AgCu4In in F-43m, neutral In-on-Cu antisite (InCu), 24-atom supercell by LDA → density of states within about 0.4 eV of the Fermi level 0.342 states/eV per atom
YPtAuIn in F-43m, neutral Y-on-Pt antisite, 32-atom cell, from the pure elements by GGA-PBEsol → defect formation energy 1.6 eV
ZrPdSn(10-10) in P63/mmc, 12.1-Å-thick slab by r²SCAN → surface energy 1.5 J/m²
MgH4O2I2 in C2/m, Te atom occupying an I lattice site (TeI), 1/6 substitution by HSE → calculated widest gap near the Fermi level 2.511 eV, calculated gap between filled and empty levels 1.195 eV, net spin moment of the cell 1 μB, largest spin moment on one atom 0.401 μB
Ta2AlC MAX phase, Sn atom occupying an Al lattice site (SnAl), 1/8 substitution by r2SCAN+SOC → substitution energy 0.9 eV
SnTeS4 in Pmn21 by r2SCAN+D3(BJ) → hole mass (harmonic mean over directions) 0.700 m_e
LaAg3Sb2 in P-3m1, neutral Sb-on-Ag antisite (SbAg) (6-fold site), pure-element reservoirs, 36-atom supercell by GGA-PBEsol → defect formation energy 1.4 eV
Zr4InGeN2 in P-6m2 by r²SCAN → calculated band gap 0.0 eV
NiBiTe(11-20) in P3m1, 8.0-Å-thick slab by SG4 (remark: doubtful: it includes the strain energy of another functional's geometry) → surface energy 0.8 J/m²
LiRuO3(001) in Pnma, 10.0-Å-thick slab by r²SCAN → work function 5.8 eV
ordered Mg0.5Cd0.5S0.75Se0.25(010) in Cm, 4.1-Å-thick slab by HSE → electron affinity 3.2 eV
Mg4AuCu in I422, neutral Au vacancy, 48-atom cell, from the pure elements by HSE (remark: doubtful: it includes the strain energy of another functional's geometry) → defect formation energy 2.0 eV
Mg5AgZn2 in Fmmm, Cu substituting for Zn, 1 in 8 by r²SCAN → density of states within about 0.4 eV of the Fermi level 0.293 states/eV per atom
NbOBr2 (niobium oxide dibromide), Sb atom occupying a Nb lattice site (SbNb) in a sheet, 1/8 substitution by r2SCAN+SOC → ionization potential 5.7 eV
Mg4Sc5Rh in P4/mmm by r²SCAN → energy of formation -0.2 eV per atom
HgZn2Se2Te in P3m1 by r²SCAN → lattice constant a 4.229 Å, lattice constant c 10.37 Å
Hf2SnGeO8 in Cmm2, Pb substituting for Sn, 1 in 4 by GAM → substitution energy 2.8 eV
ordered Mg0.5Cd0.5Sn2O3 in Cm, neutral O vacancy (VO) (next to 1 Mg and 3 Sn), 36-atom supercell by DD-PBE0 → calculated widest gap near the Fermi level 1.496 eV, calculated gap between filled and empty levels 1.496 eV
NiAuIn2, thin (11-20)-oriented layer, ≈8 Å thick, In → Al substitution at the outermost In sites by HSE → calculated band gap 0.0 eV
HfVO4(010) in P2/c, 5.1-Å-thick slab by r²SCAN → net moment 0.2 μB per atom
Y5Si3 in P63/mcm, Ir atom occupying a Si lattice site (IrSi), 1/12 substitution by GGA-PBEsol → substitution energy 0.6 eV
monoclinic cobalt metagermanate, neutral O vacancy (VO) (site 2 of 3), 40-atom supercell by GAM → net spin moment of the cell 24 μB, largest spin moment on one atom 2.642 μB
2H-niobium diselenide in P63/mmc, Te atom occupying a Nb lattice site (TeNb), 1/8 substitution by MVS → density of states within about 0.4 eV of the Fermi level 0.556 states/eV per atom
ordered Ta0.5Nb0.5C in R3m by GGA-PBEsol → volume 11 Å³ per atom